First-principles data

CdSiBi₂ [I4̄2d, no. 122], uniaxial strain ∥ [100]: +1% by r2SCAN -> c-axis lattice parameter 12.39 Å, density 6.874 g/cm^3, ⟨dNN⟩ 2.753 Å, d_min(Cd–first shell) 2.905 Å, longest Cd–X distance (X = first-shell neighbor) 2.905 Å, average lateral strain -0.372 %